Compound  Symmetry  Theory  Remark  ΔE_f [eV atom⁻¹]
HfW3O8  C222  WC  doubtful: it includes the strain energy of another functional's geometry  -2.2
InBPSb  P3m1  r²SCAN  -  0.1
Fe7Pb7F34  C2/m  GGA-PBEsol  not the ground state  -2.2
AcOH  R-3m  GAM  -  -1.9
trigonal GaAl3P3As  P3m1, trigonal  r²SCAN  -  -0.6
Cd2Zn2STe3  R3m  r2SCAN+D4  doubtful: it includes the strain energy of another functional's geometry  -0.5
tetragonal Al8Pb  I4/mmm, tetragonal  r2SCAN+rVV10  -  0.2
orthorhombic In6PSb5  Pmmm, orthorhombic  WC  doubtful: it includes the strain energy of another functional's geometry  0.1
TiMnRh2  P4/mmm  MACE-MPA-0 (machine-learned potential)  not the ground state  -0.6
UWB4  Cmmm  r²SCAN  doubtful: the cells may be in different spin or electronic states, so their differences needn't come from the stated change  -0.5
CdSn3Se2Te2  R3m  SCAN  -  -0.3
trigonal TlGeTe3  P-31m, trigonal  r²SCAN  doubtful: it includes the strain energy of another functional's geometry  -0.1